DFT results

Crystal & System & Method & Remark & Result \\
\hline
the gas-phase dissociative electron attachment e⁻ + Ge(NH2)3 → Ge(NH2)2 + NH2⁻ & - & PBE0-D3(BJ)//ωB97X-D3(BJ) & not checked against measurements & thermodynamic energy threshold E$_{thr}$ at 0 K 0.96 eV \\
gaseous NbI5 & 10 Pa in 100 Pa of N2 & ωB97M-V//PBE0-D3(BJ) & not checked against measurements & common logarithm of the equilibrium monomer content at 100 °C, as a fraction of formula units 0.0; common logarithm of the equilibrium monomer content at 200 °C, as a fraction of formula units 0.0; common logarithm of the equilibrium monomer content at 300 °C, as a fraction of formula units 0.0; common logarithm of the equilibrium monomer content at 400 °C, as a fraction of formula units 0.0 \\
clean Mo(110) & surface Mo atom (bonded to 10 Mo, and to 3 C of the adsorbate; 0.1 Å above the adsorbate-free surface's top heavy atom) beside reacted PhSH (split into C6H5S (on Mo) and H (on Mo)), coverage 0.89 per nm² & r2SCAN+rVV10 & other products may be lower & minimum Mo–Mo bond length 2.71 Å; longest Mo-Mo bond distance 3.17 Å; shortest Mo–C_ads bond distance 2.21 Å; max. Mo-C bond length (substrate-adsorbate) 2.60 Å \\
gas-phase reaction TaI2 → TaI + I & - & PBE0-D3(BJ) & a ground state's spin is unsure; spin-orbit coupling is treated only roughly & DH_298 (bond dissociation enthalpy) 397.5 kJ mol⁻¹; entropy change of the reaction at 298 K and 1 bar 119 J/(mol K) \\